compound; space group; system; method; remark; formation energy per atom [eV per atom]
NiAs-type CuSn; P6₃/mmc; -; optPBE-vdW; doubtful: it includes the strain energy of another functional's geometry; 0.01
BaMgSi₂SrZn; Pmm2; 1 + 1 superlattice; HSE; doubtful: it includes the strain energy of another functional's geometry; -0.40